Relaxed structures from a DFT study of atomic F adsorbed on Si-terminated PtSi(011) (axes b < a < c) precovered with 5.7 F per nm²

They can include metastable forms and reference structures, such as a clean host or a free molecule. Learned potentials proposed many of the starting structures, and made any amorphous part.

A slab (F10Pt48Si48), relaxed in rev-vdW-DF2 with the first 48 atoms held:
106
Lattice="13.2958 0 0 -5.9615 11.8844 0 0 0 25" pbc="T T F"
Si 6.135 1.099 6
Si 12.101 1.52 6
Si 1.321 4.07 6
Si 7.286 4.491 6
Si -3.494 7.041 6
Si 2.472 7.462 6
Si 4.988 10.012 6
Si -2.342 10.433 6
Pt 3.877 0.831 6.859
Pt 8.06 2.352 6.859
Pt -0.938 3.802 6.859
Pt 3.245 5.323 6.859
Pt 7.544 6.773 6.859
Pt -1.569 8.294 6.859
Pt 2.729 9.744 6.859
Pt 6.912 11.265 6.859
Pt 10.164 0.376 7.21
Pt 1.167 1.826 7.21
Pt 5.35 3.347 7.21
Pt 9.648 4.797 7.21
Pt 0.535 6.318 7.21
Pt 4.834 7.768 7.21
Pt -4.279 9.289 7.21
Pt 0.019 10.739 7.21
Si 7.906 0.108 8.069
Si 10.422 2.658 8.069
Si 3.091 3.079 8.069
Si 5.607 5.629 8.069
Si -1.723 6.051 8.069
Si 0.793 8.601 8.069
Si 6.758 9.022 8.069
Si -4.021 11.572 8.069
Si 4.608 0.151 9.099
Si 7.124 2.701 9.099
Si -0.206 3.122 9.099
Si 2.31 5.672 9.099
Si 8.275 6.093 9.099
Si -2.505 8.643 9.099
Si 3.461 9.065 9.099
Si 5.977 11.615 9.099
Pt 0.567 0.984 9.958
Pt 4.866 2.433 9.958
Pt 9.049 3.955 9.958
Pt 0.051 5.405 9.958
Pt 4.234 6.926 9.958
Pt 8.533 8.376 9.958
Pt -0.58 9.897 9.958
Pt 3.719 11.347 9.958
Pt 6.929 0.443 10.233
Pt 2.118 3.427 10.238
Pt -2.683 6.407 10.218
Pt 1.558 7.89 10.246
Pt 5.796 9.37 10.213
Pt 11.174 1.972 10.322
Pt 6.374 4.939 10.315
Pt -3.265 10.865 10.265
Si 2.845 1.289 11.079
Si 8.9 1.694 11.078
Si 4.094 4.68 11.082
Si 6.469 7.235 11.131
Si -0.687 7.574 11.065
Si 1.706 10.186 11.067
Si 7.782 10.547 11.062
Si -2.018 4.277 11.154
Si -0.472 1.175 12.242
Si 5.505 1.545 12.269
Si 0.649 4.537 12.287
Si 9.139 7.532 12.297
Si -1.64 10.087 12.281
Si 4.359 10.492 12.28
Si 8.124 4.103 12.377
Si 3.293 7.061 12.514
Pt 10.454 0.901 13.012
Pt 1.506 2.312 13.039
Pt 5.634 3.862 12.968
Pt 10.035 5.416 12.97
Pt 0.839 6.857 13.039
Pt 5.213 8.375 12.956
Pt 0.362 11.228 13.027
Pt 7.738 1.839 13.087
Pt 2.895 4.798 13.086
Pt -1.81 7.832 13.138
Pt 2.403 9.281 13.146
Pt -3.979 9.82 13.066
Pt 6.684 10.796 13.136
Pt 3.551 0.377 13.158
Pt -1.257 3.358 13.232
Pt 7.215 6.311 13.201
Si 3.755 2.723 14.035
Si 2.597 11.622 14.045
Si 1.289 0.098 14.091
Si -1.102 5.639 14.103
Si 7.363 8.577 14.101
Si 0.142 9.008 14.07
Si 6.098 5.152 14.942
Si 10.853 2.245 14.965
F 3.957 2.591 15.623
F 2.787 11.484 15.634
F 1.056 0.218 15.669
F 9.609 2.911 15.708
F -0.911 5.629 15.697
F 4.867 5.797 15.726
F 7.545 8.56 15.696
F -0.091 9.129 15.651
F 11.64 1.481 16.121
F 6.908 4.363 16.064

A slab (F10Pt48Si48), relaxed in rev-vdW-DF2 with the first 48 atoms held:
106
Lattice="13.2958 0 0 -5.9615 11.8844 0 0 0 25" pbc="T T F"
Si 6.135 1.099 6
Si 12.101 1.52 6
Si 1.321 4.07 6
Si 7.286 4.491 6
Si -3.494 7.041 6
Si 2.472 7.462 6
Si 4.988 10.012 6
Si -2.342 10.433 6
Pt 3.877 0.831 6.859
Pt 8.06 2.352 6.859
Pt -0.938 3.802 6.859
Pt 3.245 5.323 6.859
Pt 7.544 6.773 6.859
Pt -1.569 8.294 6.859
Pt 2.729 9.744 6.859
Pt 6.912 11.265 6.859
Pt 10.164 0.376 7.21
Pt 1.167 1.826 7.21
Pt 5.35 3.347 7.21
Pt 9.648 4.797 7.21
Pt 0.535 6.318 7.21
Pt 4.834 7.768 7.21
Pt -4.279 9.289 7.21
Pt 0.019 10.739 7.21
Si 7.906 0.108 8.069
Si 10.422 2.658 8.069
Si 3.091 3.079 8.069
Si 5.607 5.629 8.069
Si -1.723 6.051 8.069
Si 0.793 8.601 8.069
Si 6.758 9.022 8.069
Si -4.021 11.572 8.069
Si 4.608 0.151 9.099
Si 7.124 2.701 9.099
Si -0.206 3.122 9.099
Si 2.31 5.672 9.099
Si 8.275 6.093 9.099
Si -2.505 8.643 9.099
Si 3.461 9.065 9.099
Si 5.977 11.615 9.099
Pt 0.567 0.984 9.958
Pt 4.866 2.433 9.958
Pt 9.049 3.955 9.958
Pt 0.051 5.405 9.958
Pt 4.234 6.926 9.958
Pt 8.533 8.376 9.958
Pt -0.58 9.897 9.958
Pt 3.719 11.347 9.958
Pt 6.931 0.442 10.224
Pt 2.12 3.43 10.237
Pt 1.561 7.892 10.241
Pt 5.799 9.377 10.209
Pt 11.179 1.954 10.272
Pt 6.37 4.947 10.322
Pt -2.699 6.412 10.284
Pt -3.268 10.863 10.265
Si 2.841 1.288 11.074
Si 8.937 1.652 11.088
Si -2.002 4.271 11.087
Si 4.095 4.676 11.087
Si 6.477 7.246 11.144
Si -0.684 7.585 11.064
Si 1.713 10.188 11.063
Si 7.782 10.543 11.071
Si -0.477 1.188 12.272
Si 5.473 1.565 12.266
Si 8.071 4.115 12.304
Si 0.725 4.587 12.256
Si 9.177 7.477 12.316
Si -1.649 10.064 12.279
Si 4.375 10.599 12.318
Si 3.324 7.106 12.472
Pt 5.235 8.432 12.948
Pt 7.696 1.833 13.045
Pt 1.535 2.335 13.03
Pt 5.627 3.893 13.004
Pt 0.89 6.918 13.012
Pt 0.343 11.221 13.019
Pt 10.444 1.052 13.103
Pt -1.176 3.386 13.098
Pt 2.928 4.841 13.106
Pt -1.815 7.783 13.145
Pt 2.429 9.331 13.15
Pt -3.979 9.804 13.06
Pt 3.55 0.369 13.153
Pt 10.039 5.254 13.154
Pt 7.238 6.317 13.211
Pt 6.693 10.829 13.151
Si 3.75 2.733 14.046
Si 2.6 11.659 14.045
Si 1.3 0.114 14.089
Si -0.977 5.676 14.079
Si 7.38 8.598 14.1
Si 0.15 9.018 14.066
Si 10.087 3.087 14.551
Si 5.931 5.308 14.93
F 8.671 3.075 15.341
F 3.943 2.583 15.633
F -0.661 5.533 15.64
F 4.663 6.061 15.553
F -0.081 9.124 15.647
F 2.742 11.526 15.636
F 1.056 0.256 15.666
F 7.544 8.572 15.697
F 11.041 3.128 15.854
F 6.591 4.62 16.201

A slab (F10Pt48Si48), relaxed in rev-vdW-DF2 with the first 48 atoms held:
106
Lattice="13.2958 0 0 -5.9615 11.8844 0 0 0 25" pbc="T T F"
Si 6.135 1.099 6
Si 12.101 1.52 6
Si 1.321 4.07 6
Si 7.286 4.491 6
Si -3.494 7.041 6
Si 2.472 7.462 6
Si 4.988 10.012 6
Si -2.342 10.433 6
Pt 3.877 0.831 6.859
Pt 8.06 2.352 6.859
Pt -0.938 3.802 6.859
Pt 3.245 5.323 6.859
Pt 7.544 6.773 6.859
Pt -1.569 8.294 6.859
Pt 2.729 9.744 6.859
Pt 6.912 11.265 6.859
Pt 10.164 0.376 7.21
Pt 1.167 1.826 7.21
Pt 5.35 3.347 7.21
Pt 9.648 4.797 7.21
Pt 0.535 6.318 7.21
Pt 4.834 7.768 7.21
Pt -4.279 9.289 7.21
Pt 0.019 10.739 7.21
Si 7.906 0.108 8.069
Si 10.422 2.658 8.069
Si 3.091 3.079 8.069
Si 5.607 5.629 8.069
Si -1.723 6.051 8.069
Si 0.793 8.601 8.069
Si 6.758 9.022 8.069
Si -4.021 11.572 8.069
Si 4.608 0.151 9.099
Si 7.124 2.701 9.099
Si -0.206 3.122 9.099
Si 2.31 5.672 9.099
Si 8.275 6.093 9.099
Si -2.505 8.643 9.099
Si 3.461 9.065 9.099
Si 5.977 11.615 9.099
Pt 0.567 0.984 9.958
Pt 4.866 2.433 9.958
Pt 9.049 3.955 9.958
Pt 0.051 5.405 9.958
Pt 4.234 6.926 9.958
Pt 8.533 8.376 9.958
Pt -0.58 9.897 9.958
Pt 3.719 11.347 9.958
Pt 2.131 3.441 10.242
Pt 1.536 7.884 10.233
Pt 6.94 0.459 10.265
Pt 11.177 1.953 10.293
Pt 6.368 4.927 10.294
Pt -2.694 6.416 10.251
Pt 5.787 9.387 10.253
Pt -3.262 10.89 10.286
Si 2.869 1.307 11.123
Si 8.947 1.621 11.078
Si -1.964 4.275 11.074
Si 4.13 4.585 11.071
Si 6.513 7.25 11.083
Si -0.708 7.596 11.076
Si 1.709 10.21 11.099
Si 7.777 10.569 11.079
Si 5.521 1.598 12.224
Si -0.565 1.198 12.304
Si 8.014 4.227 12.272
Si 0.663 4.568 12.268
Si 3.206 7.13 12.273
Si 9.183 7.609 12.295
Si -1.578 10.178 12.328
Si 4.306 10.558 12.349
Pt 1.449 2.33 12.874
Pt 10.01 5.411 13.038
Pt 0.812 6.86 13.037
Pt 5.217 8.326 13.029
Pt 7.801 1.975 13.093
Pt 5.647 3.895 13.106
Pt 2.988 4.891 13.074
Pt 2.43 9.213 13.078
Pt -3.951 9.918 13.077
Pt 6.638 10.814 13.145
Pt 0.491 11.303 13.096
Pt 3.603 0.474 13.249
Pt 10.396 0.955 13.161
Pt -1.304 3.395 13.175
Pt 7.234 6.375 13.172
Pt -1.808 7.884 13.165
Si 1.3 0.202 14.076
Si 9.743 3.173 14.095
Si -1.065 5.699 14.093
Si 4.943 6.062 14.056
Si 7.435 8.689 14.09
Si 0.204 9.07 14.065
Si 4.327 2.444 14.519
Si 2.505 11.873 14.544
F 3.201 3.158 15.434
F 3.182 10.643 15.363
F 0.969 0.374 15.635
F 5.302 1.834 15.638
F 9.439 3.401 15.648
F 4.638 6.214 15.623
F -0.85 5.54 15.672
F 7.665 8.512 15.666
F -0.004 9.154 15.652
F 8.068 0.879 15.829

A slab (F10Pt48Si48), relaxed in rev-vdW-DF2 with the first 48 atoms held:
106
Lattice="13.2958 0 0 -5.9615 11.8844 0 0 0 25" pbc="T T F"
Si 6.135 1.099 6
Si 12.101 1.52 6
Si 1.321 4.07 6
Si 7.286 4.491 6
Si -3.494 7.041 6
Si 2.472 7.462 6
Si 4.988 10.012 6
Si -2.342 10.433 6
Pt 3.877 0.831 6.859
Pt 8.06 2.352 6.859
Pt -0.938 3.802 6.859
Pt 3.245 5.323 6.859
Pt 7.544 6.773 6.859
Pt -1.569 8.294 6.859
Pt 2.729 9.744 6.859
Pt 6.912 11.265 6.859
Pt 10.164 0.376 7.21
Pt 1.167 1.826 7.21
Pt 5.35 3.347 7.21
Pt 9.648 4.797 7.21
Pt 0.535 6.318 7.21
Pt 4.834 7.768 7.21
Pt -4.279 9.289 7.21
Pt 0.019 10.739 7.21
Si 7.906 0.108 8.069
Si 10.422 2.658 8.069
Si 3.091 3.079 8.069
Si 5.607 5.629 8.069
Si -1.723 6.051 8.069
Si 0.793 8.601 8.069
Si 6.758 9.022 8.069
Si -4.021 11.572 8.069
Si 4.608 0.151 9.099
Si 7.124 2.701 9.099
Si -0.206 3.122 9.099
Si 2.31 5.672 9.099
Si 8.275 6.093 9.099
Si -2.505 8.643 9.099
Si 3.461 9.065 9.099
Si 5.977 11.615 9.099
Pt 0.567 0.984 9.958
Pt 4.866 2.433 9.958
Pt 9.049 3.955 9.958
Pt 0.051 5.405 9.958
Pt 4.234 6.926 9.958
Pt 8.533 8.376 9.958
Pt -0.58 9.897 9.958
Pt 3.719 11.347 9.958
Pt 6.948 0.462 10.241
Pt 2.13 3.444 10.237
Pt 11.181 1.957 10.309
Pt 6.368 4.923 10.304
Pt -2.696 6.411 10.258
Pt 1.553 7.921 10.301
Pt 5.791 9.369 10.256
Pt -3.263 10.894 10.302
Si 2.867 1.317 11.134
Si 8.94 1.625 11.066
Si -1.97 4.279 11.094
Si 4.123 4.598 11.074
Si 6.515 7.238 11.091
Si -0.705 7.597 11.084
Si 1.725 10.221 11.133
Si 7.78 10.565 11.075
Si 5.5 1.61 12.208
Si 4.366 10.521 12.224
Si -0.519 1.208 12.288
Si 7.999 4.21 12.296
Si 0.669 4.61 12.284
Si 3.177 7.188 12.303
Si 9.168 7.579 12.303
Si -1.669 10.124 12.292
Pt 1.461 2.359 12.891
Pt 0.323 11.255 12.891
Pt 5.188 8.33 13.042
Pt 10.454 0.907 13.125
Pt 7.816 1.941 13.067
Pt 5.64 3.882 13.117
Pt 2.984 4.92 13.074
Pt 9.996 5.376 13.058
Pt 0.832 6.931 13.086
Pt -3.98 9.9 13.084
Pt 6.659 10.817 13.146
Pt -1.287 3.398 13.187
Pt 7.209 6.365 13.184
Pt -1.832 7.849 13.16
Pt 3.589 0.473 13.264
Pt 2.449 9.384 13.268
Si 1.31 0.213 14.084
Si 9.741 3.088 14.077
Si -1.06 5.704 14.106
Si 4.928 6.054 14.071
Si 7.42 8.673 14.105
Si 0.164 9.12 14.093
Si 4.374 2.402 14.542
Si 3.218 11.318 14.554
F 8.061 0.145 15.47
F 3.27 3.1 15.488
F 0.941 0.39 15.634
F 5.404 1.785 15.609
F 9.422 3.248 15.64
F 4.619 6.218 15.635
F -0.191 9.295 15.646
F -0.832 5.532 15.683
F 7.641 8.512 15.683
F 4.22 10.711 15.654

A slab (F10Pt48Si48), relaxed in rev-vdW-DF2 with the first 48 atoms held:
106
Lattice="13.2958 0 0 -5.9615 11.8844 0 0 0 22.5" pbc="T T F"
Si 6.135 1.099 6
Si 12.101 1.52 6
Si 1.321 4.07 6
Si 7.286 4.491 6
Si -3.494 7.041 6
Si 2.472 7.462 6
Si 4.988 10.012 6
Si -2.342 10.433 6
Pt 3.877 0.831 6.859
Pt 8.06 2.352 6.859
Pt -0.938 3.802 6.859
Pt 3.245 5.323 6.859
Pt 7.544 6.773 6.859
Pt -1.569 8.294 6.859
Pt 2.729 9.744 6.859
Pt 6.912 11.265 6.859
Pt 10.164 0.376 7.21
Pt 1.167 1.826 7.21
Pt 5.35 3.347 7.21
Pt 9.648 4.797 7.21
Pt 0.535 6.318 7.21
Pt 4.834 7.768 7.21
Pt -4.279 9.289 7.21
Pt 0.019 10.739 7.21
Si 7.906 0.108 8.069
Si 10.422 2.658 8.069
Si 3.091 3.079 8.069
Si 5.607 5.629 8.069
Si -1.723 6.051 8.069
Si 0.793 8.601 8.069
Si 6.758 9.022 8.069
Si -4.021 11.572 8.069
Si 4.608 0.151 9.099
Si 7.124 2.701 9.099
Si -0.206 3.122 9.099
Si 2.31 5.672 9.099
Si 8.275 6.093 9.099
Si -2.505 8.643 9.099
Si 3.461 9.065 9.099
Si 5.977 11.615 9.099
Pt 0.567 0.984 9.958
Pt 4.866 2.433 9.958
Pt 9.049 3.955 9.958
Pt 0.051 5.405 9.958
Pt 4.234 6.926 9.958
Pt 8.533 8.376 9.958
Pt -0.58 9.897 9.958
Pt 3.719 11.347 9.958
Pt 11.167 1.975 10.2
Pt 1.54 7.887 10.24
Pt 6.971 0.478 10.323
Pt 2.121 3.438 10.27
Pt 6.355 4.922 10.257
Pt -2.689 6.413 10.3
Pt 5.782 9.389 10.259
Pt -3.271 10.855 10.255
Si 2.863 1.288 11.068
Si -1.993 4.252 11.086
Si 4.116 4.61 11.078
Si 6.517 7.246 11.056
Si -0.687 7.578 11.095
Si 1.788 10.202 11.097
Si 7.775 10.556 11.067
Si 8.952 1.65 11.179
Si 8.019 4.12 12.229
Si -0.417 1.18 12.27
Si 5.543 1.599 12.264
Si 0.738 4.569 12.285
Si 3.209 7.109 12.287
Si 9.204 7.519 12.286
Si -1.622 10.086 12.283
Si 4.31 10.565 12.503
Pt 10.578 0.968 12.808
Pt 5.671 3.903 13.03
Pt 0.854 6.86 13.043
Pt 5.217 8.298 13.045
Pt -3.945 9.835 13.042
Pt 0.392 11.246 13.013
Pt 3.577 0.389 13.143
Pt 1.563 2.353 13.07
Pt -1.182 3.412 13.096
Pt 9.974 5.277 13.124
Pt 7.24 6.327 13.119
Pt 2.449 9.221 13.115
Pt 3.019 4.835 13.172
Pt -1.804 7.807 13.181
Pt 6.689 10.758 13.161
Pt 7.863 1.93 13.319
Si 1.3 0.108 14.086
Si 3.807 2.688 14.093
Si -1.06 5.641 14.091
Si 4.978 6.067 14.088
Si 7.46 8.615 14.071
Si 0.208 9.032 14.064
Si 9.268 3.436 14.568
Si 7.427 0.302 14.97
F 10.452 2.787 15.46
F 7.682 8.43 15.646
F -0.018 9.156 15.649
F 1.077 0.228 15.668
F 4.032 2.516 15.668
F 8.348 4.114 15.7
F -0.784 5.462 15.661
F 4.763 6.189 15.67
F 2.624 11.35 15.685
F 6.392 0.607 16.143

A slab (F10Pt48Si48), relaxed in rev-vdW-DF2 with the first 48 atoms held:
106
Lattice="13.2958 0 0 -5.9615 11.8844 0 0 0 22.5" pbc="T T F"
Si 6.135 1.099 6
Si 12.101 1.52 6
Si 1.321 4.07 6
Si 7.286 4.491 6
Si -3.494 7.041 6
Si 2.472 7.462 6
Si 4.988 10.012 6
Si -2.342 10.433 6
Pt 3.877 0.831 6.859
Pt 8.06 2.352 6.859
Pt -0.938 3.802 6.859
Pt 3.245 5.323 6.859
Pt 7.544 6.773 6.859
Pt -1.569 8.294 6.859
Pt 2.729 9.744 6.859
Pt 6.912 11.265 6.859
Pt 10.164 0.376 7.21
Pt 1.167 1.826 7.21
Pt 5.35 3.347 7.21
Pt 9.648 4.797 7.21
Pt 0.535 6.318 7.21
Pt 4.834 7.768 7.21
Pt -4.279 9.289 7.21
Pt 0.019 10.739 7.21
Si 7.906 0.108 8.069
Si 10.422 2.658 8.069
Si 3.091 3.079 8.069
Si 5.607 5.629 8.069
Si -1.723 6.051 8.069
Si 0.793 8.601 8.069
Si 6.758 9.022 8.069
Si -4.021 11.572 8.069
Si 4.608 0.151 9.099
Si 7.124 2.701 9.099
Si -0.206 3.122 9.099
Si 2.31 5.672 9.099
Si 8.275 6.093 9.099
Si -2.505 8.643 9.099
Si 3.461 9.065 9.099
Si 5.977 11.615 9.099
Pt 0.567 0.984 9.958
Pt 4.866 2.433 9.958
Pt 9.049 3.955 9.958
Pt 0.051 5.405 9.958
Pt 4.234 6.926 9.958
Pt 8.533 8.376 9.958
Pt -0.58 9.897 9.958
Pt 3.719 11.347 9.958
Pt 6.928 0.477 10.24
Pt 11.157 1.937 10.223
Pt 6.355 4.932 10.209
Pt -3.273 10.861 10.237
Pt 2.139 3.455 10.322
Pt -2.692 6.412 10.272
Pt 1.553 7.89 10.284
Pt 5.787 9.378 10.265
Si 2.917 1.3 11.087
Si 8.912 1.643 11.062
Si -1.957 4.273 11.087
Si 4.147 4.581 11.145
Si 6.508 7.227 11.071
Si -0.673 7.553 11.087
Si 1.698 10.217 11.063
Si 7.786 10.544 11.074
Si -0.48 1.136 12.265
Si 8.087 4.206 12.319
Si 0.632 4.602 12.305
Si 3.142 7.099 12.317
Si 9.184 7.534 12.272
Si -1.612 10.132 12.256
Si 4.348 10.466 12.279
Si 5.435 1.701 12.472
Pt 5.764 4.003 12.948
Pt 10.451 0.88 13.017
Pt 1.531 2.319 13.004
Pt -1.239 3.243 13.043
Pt -3.988 9.847 13.03
Pt 0.398 11.325 13.012
Pt 3.588 0.331 13.105
Pt 7.826 1.899 13.15
Pt 10.128 5.351 13.104
Pt -1.834 7.895 13.098
Pt 5.16 8.267 13.06
Pt 2.383 9.295 13.144
Pt 2.974 4.846 13.211
Pt 7.252 6.38 13.151
Pt 0.769 6.873 13.154
Pt 6.647 10.767 13.153
Si 1.336 0.121 14.046
Si 9.831 3.095 14.044
Si 4.95 5.995 14.1
Si 7.428 8.641 14.089
Si 0.124 9.1 14.079
Si 2.607 11.605 14.065
Si -1.189 5.945 14.551
Si 2.655 3.226 14.931
F -0.567 4.673 15.341
F 1.114 0.228 15.633
F 3.894 2.429 15.557
F 9.65 3.159 15.636
F -0.145 9.318 15.64
F 2.806 11.447 15.646
F 4.853 6.13 15.697
F 7.663 8.486 15.666
F -1.578 6.817 15.853
F 1.742 3.51 16.2

A slab (F10Pt48Si48), relaxed in rev-vdW-DF2 with the first 48 atoms held:
106
Lattice="13.2958 0 0 -5.9615 11.8844 0 0 0 22.5" pbc="T T F"
Si 6.135 1.099 6
Si 12.101 1.52 6
Si 1.321 4.07 6
Si 7.286 4.491 6
Si -3.494 7.041 6
Si 2.472 7.462 6
Si 4.988 10.012 6
Si -2.342 10.433 6
Pt 3.877 0.831 6.859
Pt 8.06 2.352 6.859
Pt -0.938 3.802 6.859
Pt 3.245 5.323 6.859
Pt 7.544 6.773 6.859
Pt -1.569 8.294 6.859
Pt 2.729 9.744 6.859
Pt 6.912 11.265 6.859
Pt 10.164 0.376 7.21
Pt 1.167 1.826 7.21
Pt 5.35 3.347 7.21
Pt 9.648 4.797 7.21
Pt 0.535 6.318 7.21
Pt 4.834 7.768 7.21
Pt -4.279 9.289 7.21
Pt 0.019 10.739 7.21
Si 7.906 0.108 8.069
Si 10.422 2.658 8.069
Si 3.091 3.079 8.069
Si 5.607 5.629 8.069
Si -1.723 6.051 8.069
Si 0.793 8.601 8.069
Si 6.758 9.022 8.069
Si -4.021 11.572 8.069
Si 4.608 0.151 9.099
Si 7.124 2.701 9.099
Si -0.206 3.122 9.099
Si 2.31 5.672 9.099
Si 8.275 6.093 9.099
Si -2.505 8.643 9.099
Si 3.461 9.065 9.099
Si 5.977 11.615 9.099
Pt 0.567 0.984 9.958
Pt 4.866 2.433 9.958
Pt 9.049 3.955 9.958
Pt 0.051 5.405 9.958
Pt 4.234 6.926 9.958
Pt 8.533 8.376 9.958
Pt -0.58 9.897 9.958
Pt 3.719 11.347 9.958
Pt 11.171 1.962 10.22
Pt 1.541 7.89 10.247
Pt 5.789 9.394 10.231
Pt 6.95 0.475 10.313
Pt 2.12 3.438 10.263
Pt 6.37 4.949 10.297
Pt -2.688 6.398 10.257
Pt -3.273 10.859 10.292
Si 2.847 1.299 11.079
Si 8.956 1.614 11.145
Si -1.968 4.253 11.078
Si 4.116 4.619 11.084
Si 6.533 7.263 11.12
Si -0.696 7.584 11.069
Si 1.771 10.213 11.092
Si 7.777 10.535 11.06
Si 9.179 7.516 12.216
Si -0.456 1.216 12.3
Si 5.497 1.633 12.256
Si 7.995 4.149 12.304
Si 0.698 4.576 12.289
Si 3.158 7.122 12.282
Si -1.666 10.104 12.28
Si 4.263 10.597 12.441
Pt 5.144 8.291 12.875
Pt 10.54 1.024 12.96
Pt 9.989 5.31 13.047
Pt 0.338 11.258 12.999
Pt 1.531 2.381 13.061
Pt 5.652 3.937 13.076
Pt 0.819 6.871 13.051
Pt -1.823 7.825 13.141
Pt 2.402 9.247 13.115
Pt -3.988 9.793 13.103
Pt 6.656 10.813 13.064
Pt 3.54 0.408 13.158
Pt 7.797 1.898 13.226
Pt -1.243 3.407 13.169
Pt 2.991 4.857 13.16
Pt 7.261 6.384 13.237
Si 1.255 0.082 14.057
Si 3.762 2.718 14.1
Si 9.774 3.034 14.119
Si -1.065 5.677 14.099
Si 4.979 6.149 14.07
Si 0.171 9.052 14.054
Si 8.012 8.325 14.525
Si 7.314 0.34 14.956
F 6.902 9.018 15.467
F 0.97 0.23 15.628
F 4.643 6.327 15.627
F 9.023 7.713 15.617
F -0.084 9.174 15.635
F 3.965 2.548 15.678
F 9.659 3.204 15.711
F -0.846 5.539 15.679
F 2.499 11.411 15.711
F 6.27 0.704 16.103

A slab (F10Pt48Si48), relaxed in rev-vdW-DF2 with the first 48 atoms held:
106
Lattice="13.2958 0 0 -5.9615 11.8844 0 0 0 22.5" pbc="T T F"
Si 6.135 1.099 6
Si 12.101 1.52 6
Si 1.321 4.07 6
Si 7.286 4.491 6
Si -3.494 7.041 6
Si 2.472 7.462 6
Si 4.988 10.012 6
Si -2.342 10.433 6
Pt 3.877 0.831 6.859
Pt 8.06 2.352 6.859
Pt -0.938 3.802 6.859
Pt 3.245 5.323 6.859
Pt 7.544 6.773 6.859
Pt -1.569 8.294 6.859
Pt 2.729 9.744 6.859
Pt 6.912 11.265 6.859
Pt 10.164 0.376 7.21
Pt 1.167 1.826 7.21
Pt 5.35 3.347 7.21
Pt 9.648 4.797 7.21
Pt 0.535 6.318 7.21
Pt 4.834 7.768 7.21
Pt -4.279 9.289 7.21
Pt 0.019 10.739 7.21
Si 7.906 0.108 8.069
Si 10.422 2.658 8.069
Si 3.091 3.079 8.069
Si 5.607 5.629 8.069
Si -1.723 6.051 8.069
Si 0.793 8.601 8.069
Si 6.758 9.022 8.069
Si -4.021 11.572 8.069
Si 4.608 0.151 9.099
Si 7.124 2.701 9.099
Si -0.206 3.122 9.099
Si 2.31 5.672 9.099
Si 8.275 6.093 9.099
Si -2.505 8.643 9.099
Si 3.461 9.065 9.099
Si 5.977 11.615 9.099
Pt 0.567 0.984 9.958
Pt 4.866 2.433 9.958
Pt 9.049 3.955 9.958
Pt 0.051 5.405 9.958
Pt 4.234 6.926 9.958
Pt 8.533 8.376 9.958
Pt -0.58 9.897 9.958
Pt 3.719 11.347 9.958
Pt -2.681 6.404 10.241
Pt 5.797 9.387 10.237
Pt 6.933 0.469 10.258
Pt 11.182 1.979 10.301
Pt 2.124 3.427 10.256
Pt 6.365 4.952 10.302
Pt 1.552 7.9 10.309
Pt -3.261 10.866 10.304
Si 2.847 1.296 11.091
Si 8.924 1.655 11.084
Si -1.942 4.279 11.133
Si 4.113 4.623 11.075
Si 6.535 7.259 11.134
Si -0.689 7.567 11.066
Si 1.698 10.221 11.094
Si 7.79 10.541 11.074
Si 0.698 4.579 12.224
Si 9.167 7.552 12.208
Si -0.49 1.246 12.303
Si 5.501 1.636 12.303
Si 7.96 4.182 12.292
Si 3.148 7.15 12.288
Si -1.63 10.153 12.296
Si 4.336 10.553 12.284
Pt 9.951 5.312 12.891
Pt 5.128 8.301 12.891
Pt 1.52 2.388 13.042
Pt 10.461 0.989 13.086
Pt 5.648 3.958 13.085
Pt 2.992 4.875 13.146
Pt 0.825 6.849 13.125
Pt -1.813 7.883 13.067
Pt -3.989 9.824 13.117
Pt 6.651 10.862 13.074
Pt 0.368 11.319 13.059
Pt 3.542 0.423 13.184
Pt 7.796 1.907 13.16
Pt 2.38 9.34 13.187
Pt -1.219 3.441 13.267
Pt 7.256 6.415 13.264
Si 1.261 0.112 14.071
Si 3.753 2.731 14.105
Si 9.793 3.178 14.093
Si 4.977 6.155 14.084
Si 0.113 9.03 14.077
Si 2.607 11.646 14.106
Si 8.04 8.345 14.541
Si -0.449 5.376 14.553
F -1.569 6.088 15.469
F 6.936 9.043 15.487
F 0.953 0.275 15.635
F 9.438 3.353 15.646
F 4.608 6.333 15.634
F 9.07 7.727 15.61
F -0.206 9.189 15.64
F 3.974 2.57 15.683
F 0.551 4.768 15.655
F 2.836 11.474 15.682
